Computed values

Compound  System  Functional  Remark  Result
Ru(0001), with a full layer of H in fcc hollows  MoCl5 adsorbed, 1.01 nm² cell, gas at 10 Pa  transition-state theory on optB88-vdW//r2SCAN+rVV10  not checked against measurements; another reaction may be faster; crowded by its periodic images; the adsorbed molecule is an ion  common logarithm of the fraction of sites occupied by the intact molecule at equilibrium at 250 °C, disregarding reactions -6.1
amorphous SiO₂ surface with an OH density of 4.1 nm⁻²  WCl5 adsorbed on a full inhibitor layer of bis(dimethylamino)dimethylsilane (bound by SiMe2(NMe2)2 + H* → SiC4H12N* + C2H7N; 2.1 per nm²), less one molecule per cell,, surface cell area 1.45 nm², p = 10 Pa  transition-state theory on r2SCAN+rVV10  not checked against measurements; a better pose may have been missed; one patch of a glass that a learned potential made; the reference layer relaxed to a lower form; the slab has a lower form; with estimated vibrations  common logarithm of the fraction of sites occupied by the intact molecule at equilibrium at 400 °C, disregarding reactions -6.8